optB88-vdW gives InSb₃STe₂Se₃ [Cm] (remark: doubtful: it includes the strain energy of another functional's geometry) an energy of formation of -0.27 eV/atom.

MS0 gives CuLuO₂ [P6₃/mmc] ((101̄0)-plane biaxial strain: -1%) a volume of 14.4 Å³/atom.

PBEsol predicts that LiSr₂Si [Amm2] has an energy of formation of -0.21 eV/atom.

r2SCAN predicts that Ga₃AgAs₂Te₂ [P4̄m2] (remark: without LO-TO splitting) has a top optical phonon of 258 cm-1.

PBEsol gives Ga₂Ag₂SeSTe₂ [C2] ((001)-plane biaxial strain: +0.5%) an energy relative to the unstrained cell of 0.285 meV/atom and a mean in-plane stress, positive in tension of 0.355 GPa.

r2SCAN gives Al₂CuAgTe₄ [I4̄2m] an energy of formation of -0.41 eV/atom.

r2SCAN predicts that BiIn₄ [P3̄m1] (+0.8% uniaxial strain parallel to [11̄00]) has a lattice constant a of 3.482 Å, a lattice constant c of 13.37 Å, a density of 7.961 g/cm³, a mean distance to the nearest neighbour of 3.311 Å, a shortest distance from In to its first shell of neighbours of 3.281 Å and a longest distance from In to its first shell of neighbours of 3.482 Å.

HSE06 predicts that cubic GaAs has a theoretical band gap of 1.43 eV. Measurements on GaAs (F-43m) find a band gap of 1.43 eV (zincblende).

r²SCAN+D3(BJ) predicts that NbMo3S8 [R3m] (remark: doubtful: the cell and its end members may not have kept one structure) has an energy of mixing from MoS2 and NbS2 in the R3m structure of -0.342 meV/atom.

HSE06 predicts that SnSrS₃ [C2/m] (remark: without LO-TO splitting) has a top optical phonon of 364 cm-1.

PBEsol gives AlInS₂ [C2/c] (using the InAlSe₂ cell parameters) a mean distance to the nearest neighbour of 2.462 Å and a mean distance from the S site to its 2 nearest neighbours of 2.295 Å.

SevenNet-l3i5+D3(BJ) (machine-learned potential) predicts that Zr₂SrBaO₆ [Imm2] has a volume of 14.6 Å³/atom.

PBEsol predicts that RhLaAs [I4₁md] (-2.25% equibiaxial strain in (001), other strain components zero) has a lowest optical phonon at the zone centre (negative if imaginary) of 72.64 cm⁻¹.

HSE06+D3(BJ) predicts that Al₂Ga₂Te₅Se [Cm] has a theoretical band gap of 1.17 eV.

r2SCAN predicts that CsIBr₂ [P6₃/mmc] has an energy of formation of -1.22 eV/atom.

r²SCAN+rVV10 gives HfNb2WN4 [Pmm2] a theoretical band gap of 0.00 eV.

SevenNet-0 (machine-learned potential) gives CdMg₃ [Fm3̄m] a lowest optical phonon at the zone centre (negative if imaginary) of 78.33 cm⁻¹.

vdW-DF3-opt2 predicts that HgBaCsSb [F4̄3m] has an energy of formation of -0.66 eV/atom.

r2SCAN gives stannite Cu2CdSiTe4 [I-42m] (-3% uniaxial strain along [100]) a volume of 27.8 Å³/atom.

SOGGA11 predicts that MgSrO₂ [I4₁/amd] has an energy of formation of -2.01 eV/atom.

r2SCAN predicts that Pt2NiAl3 [R3m] (+0.5% biaxial strain in the (11-20) plane) has a density of states within about 0.2 eV of the Fermi level of 0.447 states/eV per atom, an energy relative to the unstrained cell of 0.269 meV/atom and a mean in-plane stress, positive in tension of 0.545 GPa.

r2SCAN predicts that In₂Sc₂Y₃N₇ [I4/mmm] has an energy of formation of -1.39 eV/atom.

PBEsol gives half-Heusler NiZrGe ((001)-plane biaxial strain: -1.5%) an energy relative to the unstrained cell of 7.244 meV/atom and a mean in-plane stress, positive in tension of -4.708 GPa.

r2SCAN predicts that Fr5CuO2S [P4/mmm] (remark: doubtful) has a hole mass (harmonic mean over directions) of 2.341 m_e.